reaction RhCp(CO)2* → Rh(cyclo[CCHCHCHCH])(CO)2* + H* on Si-terminated MnP-type RhSi(011) (axes b < a < c)
functional: optB88-vdW//rev-vdW-DF2
remark: the same calculation in rev-vdW-DF2 missed its lab check
energy barrier for the surface reaction from the adsorbed initial state: 1.45 eV
transition-state energy relative to the gas-phase reactant: -0.56 eV

gaseous WCpH, name: (cyclopentadienyl)hydridotungsten
functional: ωB97M-V//ωB97X-D3(BJ)
2S+1 (ground state): 3

aqueous [Sb(OH)2(H2O)2]⁺ ion, sawhorse structure, 2S + 1 = 1
functional: B3LYP-D4/C-PCM with 12 explicit outer waters
mean Sb–O(hydroxo) distance: 1.999 Å
mean Sb–O(aqua) distance: 2.339 Å
mean number of H-bonds donated by the solute to the outer waters: 6
mean number of HOH···solute hydrogen bonds from the outer waters: 3

amorphous SiO2 surface with an OH density of 4.1 nm⁻², reaction O-H* + HfCp2Cl2 → O-Hf(C5H5)Cl2* + CpH (HfCp2Cl2 = dichlorobis(cyclopentadienyl)hafnium) at a full inhibitor layer of bis(dimethylamino)dimethylsilane (bound by SiMe2(NMe2)2 + H* → SiC4H12N* + C2H7N; 2.1 per nm²), less one molecule per cell,, at a gas pressure of 10 Pa, in a 1.45 nm² simulation cell
functional: transition-state theory on ωB97M-V//r²SCAN+rVV10
remark: not checked against measurements; one patch of a glass that a learned potential made; the reference layer relaxed to a lower form; the slab has a lower form; with estimated vibrations
log k (base 10, k in s⁻¹) for the surface reaction from the adsorbed state at 250 °C: -1.8

amorphous phase of In-Ga-Zn-O with 1:2:1 cation stoichiometry, Ga atom (bonded to 4 O at 1.80 to 1.88 Å), pristine structure from quench run 1
functional: r²SCAN
remark: such values missed their lab check; a learned potential made the glass
NQCC C_Q for Ga-71: 18.6 MHz
electric field gradient asymmetry parameter: 0.47

interstitial nitrogen in an a-SiO2 stack contacted on both sides by TaN(001) electrodes, with an O excess of 4.0 nm⁻², at interface 1, 2.0 Å away from the last atomic plane of the electrode, 8.0×10¹³ cm⁻²
functional: HSE
remark: one site in one model; includes a wider rearrangement of the stack; another form of the defect shifts it differently; only its sign was checked against measurements
shift in electron barrier height (positive if the EWF increases): 0.34 eV

ZrN [Fm-3m], Al on N's site, rich limits set by the pure elements or spontaneous vacancies, ignoring other compounds
functional: RPBE on r²SCAN geometries
remark: not checked against measurements
Al impurity formation energy in the Zr-rich limit, referenced to bulk Al: 4.55 eV
Al impurity formation energy in the N-rich limit, referenced to bulk Al: 6.52 eV

W(110) (clean surface), tetrakis(dimethylamido)hafnium adsorbed on a full inhibitor layer of ethanethiol (bound by EtSH → C2H5S* + ½ H2; 6.1 per nm²), cell footprint 1.48 nm²
functional: r²SCAN+rVV10
remark: not checked against measurements
E_ads of the molecule (negative = bound): -0.55 eV

Cl-capped silicon (100)-(2×1) surface, one Cl on each atom of the dimers, reaction Cl* + MoO2Cl2 → MoO2Cl3* (bound by one of its O in the place of that Cl), at a gas pressure of 10 Pa, in a 1.18 nm² simulation cell
functional: transition-state theory on HSE06-D3(BJ)//r²SCAN+rVV10
remark: r2SCAN+rVV10 missed its lab check on sticking probabilities; the product can fall back, so it assumes a further step that takes 1 s; with estimated vibrations
log10 of the site-normalized net reaction rate in s⁻¹ at 150 °C, with competing channels neglected: -9.9
log10 of the site-normalized net reaction rate in s⁻¹ at 250 °C, with competing channels neglected: -10.7
log10 of the site-normalized net reaction rate in s⁻¹ at 350 °C, with competing channels neglected: -11.2
log10 of the site-normalized net reaction rate in s⁻¹ at 450 °C, with competing channels neglected: -11.6

adlayer of Cp on Sc/Si-terminated ScSi(010) (axes c < a < b), 1.6 nm² of surface per periodic cell
functional: rev-vdW-DF2
remark: not checked against measurements; at best metastable in rev-vdW-DF2; a forced packing, past saturation
adlayer formation energy per adsorbate at 6.9/nm², with gaseous CH4 and H2 as reference states: 6.18 eV

aqueous-phase reaction SiH2(OH)-Si(SiH3)(GeH3)2 + HF2⁻ (Si–Si cleavage, SiGe cluster model), extra explicit waters: 3, etchant: 1 M, mechanism: associative
functional: LC-ωPBE-D3(BJ)/SMD//B3LYP-D4
remark: this method missed its lab check
G(reactant complex) − G(separated reactants) at 25 °C: 22.3 kJ/mol
first transition-state Gibbs energy referenced to infinitely separated reactants (silicon–fluorine bond formation and 2 hydrogen transfers, 25 °C): 50.9 kJ/mol
G_rel of the 1st intermediate (adduct, T = 25 °C, referenced to separated reactants): 32.1 kJ/mol
ΔG(TS2, Si–Si cleavage) vs. separated reactants at 25 °C: 57.7 kJ/mol
G_rel of intermediate 2 after bond scission and attachment of a new group to the center (25 °C, reference: separated reactants): 48.1 kJ/mol
relative Gibbs energy of the third transition state (hydrogen transfer, 25 °C, separated reactants = 0): 56.6 kJ/mol

the reaction SiH2N(CH3)2* → N(CH3)2* + SiH2* on Si-terminated C49-TiSi2(021) (axes a < c < b)
functional: rev-vdW-DF2
remark: not checked against measurements
reaction energy at infinite separation of the adsorbed species: -0.27 eV

gaseous BH2(NCO)⁺, doublet, cation of: (isocyanato)borane
functional: ωB97X-D3(BJ)
zero-point energy: 0.812 eV
lowest vibrational frequency in the harmonic approximation: 90 cm-1
maximum harmonic vibrational wavenumber: 2408 cm-1

Si dangling bond (Ge, O, Si back bonds) near the interface in HfO2/SiO2/Si0.75Ge0.25(001) strained to match Si, 0.6 Å into the Si0.75Ge0.25 from interface 1, the upper (001) face of Si0.75Ge0.25 against SiO2, total charge 0, reaction: Si-H + NH3 → Si-NH2 + H2
functional: HSE
remark: one path at one site in one model; an end point may not be fully relaxed; more than one step, with one saddle converged; not checked against measurements
saddle-point energy measured from the neutral passivated site and a gas-phase NH3 molecule at infinite separation: 2.07 eV

gaseous Hf(NH2), name: amidohafnium
functional: B2GP-PLYP-D3(BJ)//ωB97X-D3(BJ)
remark: not checked against measurements
VIE: 6.36 eV
adiabatic IE: 6.27 eV

gaseous InCl2(NMe3), name: dichloro(trimethylamine)indium
functional: binary-encounter-Bethe (BEB) theory on Hartree-Fock orbitals with an ωB97M-V threshold
remark: not checked against measurements
maximum total electron ionization cross section σ_max: 20.0 Å²
electron impact energy at maximum σ_ion: 75 eV